1. Sn2HfSiO8 (space group Cmm2): r2SCAN meta-GGA minimum optical phonon frequency ω_min at the Γ point (imaginary modes negative) 100.3 1/cm, mean κ_lat (T = 300 K) 20.13 W m⁻¹ K⁻¹, κl,avg (300 K, no isotope scattering) 20.55 W m⁻¹ K⁻¹
2. CsGaSe2 (space group C2): r2SCAN meta-GGA minimum optical phonon frequency ω_min at the Γ point (imaginary modes negative) 21.14 1/cm, mean clamped-ion dielectric constant 3.608, mean long-wavelength refractive index 1.899
3. NiAs-type NbS: DFT-LDA minimum optical phonon frequency ω_min at the Γ point (imaginary modes negative) 158.3 1/cm
4. Mg2HgZn2Se5 (space group R3m), uniaxial strain ∥ [11-20]: +1%: r2SCAN meta-GGA minimum optical phonon frequency ω_min at the Γ point (imaginary modes negative) 20.68 1/cm
5. ordered GaP0.75Sb0.25 (space group Amm2), with the lattice vectors of In4P3Sb: DFT (PBEsol) minimum optical phonon frequency ω_min at the Γ point (imaginary modes negative) 62.83 1/cm
6. Tl2Te (space group P-3m1): r2SCAN meta-GGA minimum optical phonon frequency ω_min at the Γ point (imaginary modes negative) 52.70 1/cm
7. ordered AgBr0.2I0.8 (space group I4/mmm): DFT (PBEsol) minimum optical phonon frequency ω_min at the Γ point (imaginary modes negative) 17.04 1/cm, mean clamped-ion dielectric constant 7.907, mean long-wavelength refractive index 2.812
8. InGa3PBi3 (space group P3m1): DFT (PBEsol) minimum optical phonon frequency ω_min at the Γ point (imaginary modes negative) 19.35 1/cm
9. SrZn2In (space group F-43m): vdW-DF3-opt2 minimum optical phonon frequency ω_min at the Γ point (imaginary modes negative) 71.85 1/cm
10. 1T-PtSe2 (space group P-3m1), +1.5% shear strain between [11-20] and [0001]: r²SCAN+D3(BJ) minimum optical phonon frequency ω_min at the Γ point (imaginary modes negative) 176.5 1/cm
11. V3Fe (space group Pm-3n): HSE06 hybrid DFT minimum optical phonon frequency ω_min at the Γ point (imaginary modes negative) 181.3 1/cm
12. full-Heusler Co2FeAl, uniaxial strain ∥ [001]: -3.6%, transverse dimensions constant: SevenNet-l3i5 (machine-learned potential) minimum optical phonon frequency ω_min at the Γ point (imaginary modes negative) 195.8 1/cm
13. MoNi (space group Pmma): MACE-MPA-0 (machine-learned potential) minimum optical phonon frequency ω_min at the Γ point (imaginary modes negative) 51.28 1/cm
14. Pd3Ni3GeSi2 (space group P-6): DFT (PBEsol) minimum optical phonon frequency ω_min at the Γ point (imaginary modes negative) 106.9 1/cm, basal-plane ρe-ph at room temperature 18.59 μΩ-cm, phonon contribution to the c-axis resistivity at room temperature 18.01 μΩ-cm, electron-phonon coupling constant λ 0.211, average distance an electron travels between collisions at room temperature 12.17 nm
15. InGaTe2 (space group P3m1), -1.2% biaxial strain in the (0001) plane: r²SCAN+D3(BJ) minimum optical phonon frequency ω_min at the Γ point (imaginary modes negative) 16.03 1/cm
16. V2Ru3 (space group I4/mmm): PET-OMat-S (machine-learned potential) minimum optical phonon frequency ω_min at the Γ point (imaginary modes negative) 70.69 1/cm
17. Na2ZnGeTe4 (space group I-4): PET-OMat-S (machine-learned potential) minimum optical phonon frequency ω_min at the Γ point (imaginary modes negative) 45.34 1/cm
18. Ti2Rh (space group I4/mmm), -2.4% (001) biaxial strain: PET-OMAD-S (machine-learned potential) minimum optical phonon frequency ω_min at the Γ point (imaginary modes negative) 186.3 1/cm
19. Zr2GaN (space group P63/mmc): PET-OMAD-S (machine-learned potential) minimum optical phonon frequency ω_min at the Γ point (imaginary modes negative) 70.63 1/cm
20. Cd2OS (space group P3m1): optPBE-vdW minimum optical phonon frequency ω_min at the Γ point (imaginary modes negative) 41.82 1/cm
21. Co2HfSi2 (space group I4/mmm), +1.5% equibiaxial strain in (100), other strain components zero: DFT (PBEsol) minimum optical phonon frequency ω_min at the Γ point (imaginary modes negative) 133.2 1/cm
22. L12 Ni3Co (space group Pm-3m), +2.4% biaxial strain in the (001) plane, other dimensions held: MEAM (force field) minimum optical phonon frequency ω_min at the Γ point (imaginary modes negative) 198.2 1/cm
23. BiF3 (space group Cmcm): rVV10 minimum optical phonon frequency ω_min at the Γ point (imaginary modes negative) 44.45 1/cm
24. CsI (space group P6_3/mmc): PET-OMat-S (machine-learned potential) minimum optical phonon frequency ω_min at the Γ point (imaginary modes negative) 34.47 1/cm